{"formula": "monoclinic HfZrWTiTe8", "sg": "C2", "xc": "r²SCAN+rVV10", "ΔHf [eV per atom]": -0.65}